Calculated properties

r2SCAN run on LaCoAsH in P4/nmm, (112) surface finished: work function = 3.26 eV
r2SCAN run on Fe4Co in I4/m, (312) surface finished: work function = 4.13 eV
r2SCAN run on LaPdAg2 (0 0 1) in I4/mmm finished: work function = 3.60 eV
r2SCAN run on Ca2Au3As (1 0 1) in Fmmm finished: work function = 3.17 eV